Ti substituting for one Ru atom 0.8 Å beneath the stepped Ru(10-15) surface / BEEF-vdW on rescaled rev-vdW-DF2 geometries (remark: the same calculation in rev-vdW-DF2 missed its lab check on pure metals) / substitution energy (Ti taken from solid Ti, Ru returned to solid Ru): -1.55 eV / segregation energy (from the like site 3.9 Å deep, negative if this site is favored): -0.34 eV
O substituting for one Ni atom at a depth of 3.8 Å in Si-terminated NiSi2(111), oxygen relaxes away from the ideal site / RPBE on rescaled rev-vdW-DF2 geometries (remark: the same calculation in rev-vdW-DF2 missed its lab check on pure metals) / substitution energy (O taken from gaseous H2O minus H2, Ni returned to ferromagnetic solid Ni): 2.60 eV
O in place of one Mo atom 3.1 Å below the Si-terminated tetragonal MoSi2(112) surface, O relaxes off the site / BEEF-vdW on rescaled rev-vdW-DF2 geometries (remark: the same calculation in rev-vdW-DF2 missed its lab check on pure metals) / substitution energy (O taken from gaseous H2O minus H2, Mo returned to solid Mo): 3.26 eV / segregation energy (from the like site 5.0 Å deep, negative if this site is favored): -0.81 eV
Cu_Si in NbSi2(10-12) (Si-terminated, top-plane site) / RPBE on rescaled rev-vdW-DF2 geometries (remark: the same calculation in rev-vdW-DF2 missed its lab check on pure metals; metastable, as the impurity lies lower away from the site) / substitution energy (Cu taken from solid Cu, Si returned to solid Si): 1.55 eV / segregation energy (from the like site 4.1 Å deep, negative if this site is favored): 0.07 eV
Mo_Si in TaSi2(10-12) (Si-terminated, top-plane site), molybdenum relaxes away from the ideal site / r2SCAN+rVV10 on rescaled rev-vdW-DF2 geometries (remark: the same calculation in rev-vdW-DF2 missed its lab check on pure metals) / substitution energy (Mo taken from solid Mo, Si returned to solid Si): 2.55 eV / segregation energy (from the like site 4.2 Å deep, negative if this site is favored): 0.32 eV
Cl in place of one Rh atom 3.7 Å below the Rh(100) surface / r2SCAN+rVV10 on rescaled rev-vdW-DF2 geometries (remark: the same calculation in rev-vdW-DF2 missed its lab check on pure metals) / substitution energy (Cl taken from gaseous HCl minus ½ H2, Rh returned to solid Rh): 3.56 eV
single iodine atom substituted into the tungsten lattice 4.6 Å beneath the (100) face / BEEF-vdW on rescaled rev-vdW-DF2 geometries (remark: the same calculation in rev-vdW-DF2 missed its lab check on pure metals) / substitution energy (I taken from gaseous HI minus ½ H2, W returned to solid W): 5.54 eV
single Br impurity on a subsurface Ni site 2.0 Å deep in ferromagnetic Ni(111) / RPBE on rescaled rev-vdW-DF2 geometries (remark: the same calculation in rev-vdW-DF2 missed its lab check on pure metals) / substitution energy (Br taken from gaseous HBr minus ½ H2, Ni returned to ferromagnetic solid Ni): 3.31 eV / segregation energy (from the like site 4.0 Å deep, negative if this site is favored): 0.05 eV
single tungsten atom substituted into the molybdenum lattice 4.4 Å beneath the (110) face / rev-vdW-DF2 (remark: this method missed its lab check on pure metals) / substitution energy (W taken from solid W, Mo returned to solid Mo): 0.00 eV
O substituting for one Si atom at a depth of 2.1 Å in Sc-terminated ScSi(010), axes c < a < b, O relaxes off the site / BEEF-vdW on rescaled rev-vdW-DF2 geometries (remark: the same calculation in rev-vdW-DF2 missed its lab check on pure metals) / substitution energy (O taken from gaseous H2O minus H2, Si returned to solid Si): -0.05 eV / segregation energy (from the like site 5.4 Å deep, negative if this site is favored): -0.22 eV
substitutional Y on the Ta site in amorphous Ta36Si14N50, arithmetic mean over sites / RPBE on r2SCAN geometries (remark: not checked against measurements; a learned potential made the glass; only 1 site gave a value) / substitution energy (against bulk Y and bulk Ta): -0.42 eV
Ta_Al defect 4.2 Å beneath the Al/Ni-terminated (110) surface of NiAl / r2SCAN+rVV10 on rescaled rev-vdW-DF2 geometries (remark: the same calculation in rev-vdW-DF2 missed its lab check on pure metals) / substitution energy (Ta taken from solid Ta, Al returned to solid Al): 1.47 eV